First-principles data

Q: What does SCAN give for Cs2AgGaCl6 (P-3m1) (+2.4% [0001] uniaxial strain) (remark: doubtful)?
A: The hole effective mass mh* harmonically averaged over directions is 4.752 m_0.

Task: estimate the PET-OMAD-S (machine-learned potential) result for In3Ga2AlP6 (Cm) ((001) biaxial strain, ε = +2.25%).
Answer: volume per atom 23.2 Å³/atom